Simulation summary

Cs2CeI4Cl2 (space group C2/m) / r2SCAN+rVV10 / mean Bader basin volume (Cs) 39.7 Å³ / mean Bader basin volume (Ce) 19.2 Å³ / mean Bader basin volume (I) 50.7 Å³ / mean Bader basin volume (Cl) 34.9 Å³
HgAu2F8 (space group P4/mcc) / r2SCAN / mean Bader basin volume (Hg) 16.6 Å³ / mean Bader basin volume (Au) 17.5 Å³ / mean Bader basin volume (F) 14.2 Å³
Ba$_{2}$CuP$_{2}$ (space group C2/m) / r2SCAN+rVV10 / mean Bader basin volume (Ba) 26.9 Å³ / mean Bader basin volume (Cu) 16.9 Å³ / mean Bader basin volume (P) 28.7 Å³
Cs$_{2}$(OH)I (space group P2$_{1}$/m) / r2SCAN+rVV10 / mean Bader basin volume (Cs) 39.6 Å³ / mean Bader basin volume (O) 20.6 Å³ / mean Bader basin volume (H) 4.4 Å³ / mean Bader basin volume (I) 59.3 Å³
Nb$_{2}$MoRh (space group P4/mmm) / r2SCAN / mean Bader basin volume (Nb) 14.2 Å³ / mean Bader basin volume (Mo) 17.7 Å³ / mean Bader basin volume (Rh) 19.1 Å³
BaHo$_{2}$S$_{4}$ (space group Pnma) / r2SCAN+rVV10 / mean Bader basin volume (Ba) 25.5 Å³ / mean Bader basin volume (Ho) 15.3 Å³ / mean Bader basin volume (S) 29.9 Å³
Ba3ReN4 (space group Pmn21) / r2SCAN / mean Bader basin volume (Ba) 30.5 Å³ / mean Bader basin volume (Re) 14.0 Å³ / mean Bader basin volume (N) 18.9 Å³
CsCrP$_{2}$O$_{2}$Se$_{4}$S (space group C2) / r2SCAN+rVV10 / mean Bader basin volume (Cs) 38.0 Å³ / mean Bader basin volume (Cr) 14.3 Å³ / mean Bader basin volume (P) 12.4 Å³ / mean Bader basin volume (O) 16.1 Å³ / mean Bader basin volume (Se) 31.9 Å³ / mean Bader basin volume (S) 27.2 Å³